Computed values

a regular O atom near the interface of SiO2 on Si0.5Ge0.5(001) strained to Si (0.5 Å into the amorphous SiO2 from interface 1, total charge +1, reaction: H in a bond of the channel → H on the interface's O) was studied in DFT (r2SCAN) (remark: one path at one site in one model; the reactants have a lower arrangement; not checked against measurements), where its forward activation energy equals 1.47 eV and its energy of the final state relative to the initial state equals 0.22 eV.
Within r2SCAN+rVV10, an AsGaIn≡As• centre near the interface of Al2O3 on As-terminated In0.5Ga0.5As(001) (1.3 Å into the In0.5Ga0.5As from interface 1, the upper As-terminated (001) face of In0.5Ga0.5As against Al2O3, total charge 0, reaction: As-H + NH3 → As-NH2 + H2) (remark: one path at one site in one model; may include a change elsewhere in the stack; not checked against measurements) is found to have a forward activation energy of 2.06 eV, an E_TS − E_FS of 0.97 eV and an energy of the final state relative to the initial state of 1.09 eV.